Simulation summary

| compound | space group | case | functional | distance from the V atom to its nearest neighbour, N (charge -1) [Å] | displacement of the V atom from the lattice site (charge -1) [Å] |
|---|---|---|---|---|---|
| ordered In0.125Al0.875N | #8 | vanadium at the Al position, ordered alloy, Wyckoff position 4b, coordinated by 4 N at an average distance of 1.90 Å | DFT-r2SCAN | 2.06 | 0.13 |